With LAK on r²SCAN geometries, we obtain for an O atom (bonded to 1 In and 3 Zn; 2.66 Å from the defect) at an O vacancy (charge 0; the missing O was bonded to 4 Zn; nearest metals Zn at 1.5 Å, Zn at 1.8 Å, Zn at 1.9 Å, Zn at 2.8 Å and Zn at 3.3 Å) in amorphous mixed oxide of indium, gallium and zinc in the atomic proportions 1:1:4 (remark: such values missed their lab check; a learned potential made the glass) a ¹⁷O quadrupole coupling C_Q (eQV_zz/h) of 1.62 MHz.
Calculations on an adatom of lanthanum on the C15 Al2La(331) surface with lanthanum as the outermost layer (ideal surface with the energetically preferred termination) with DFT (r2SCAN) (remark: not checked against measurements; its lowest form is La on Al's site plus Al adatom; uses lower magnetic states in which it wasn't relaxed; this ideal face wouldn't be stable in equilibrium) yield a Vineyard prefactor for hopping along [-110] of 2.1 THz and a magnitude of the imaginary phonon frequency at the diffusion saddle point, along [-110] of 1.0 THz.
With DFT (r2SCAN), we obtain for an unsupported 1.04-nm-thick nanosheet with (100) faces, made of RuAl (ruthenium aluminide) (space group Pm-3m, cubic) (7-atomic-layer slab, Al termination on both surfaces, ordered F overlayer adsorbed on the upper one at a coverage of 5.6 atoms/nm², 300 K, current ∥ [010]) (remark: not checked against measurements) a width-normalised Sharvin conductance GSh/W of 11.7 G₀/nm, a Sharvin conductance per unit area of 0.868 ×10¹⁵ S/m², a specific ballistic conductance (G/A) divided by its bulk value of 0.685, a CRTA conductivity divided by the bulk value at identical τ of 0.595 and a ballistic conductance relative to the clean film along the same crystal direction of 1.15.
With harmonic transition-state theory on RPBE//rev-vdW-DF2, we obtain for the reaction BHBr* → BH* + Br* on W(110) a log10 of the rate constant of the forward reaction in s⁻¹ at 200 °C of 9.3, a log10 of the rate constant of the forward reaction in s⁻¹ at 300 °C of 9.9, a log10 of the rate constant of the forward reaction in s⁻¹ at 400 °C of 10.3 and a base-10 logarithm of the per-site reverse rate constant in s⁻¹ at 300 °C and unit coverages of 2.9.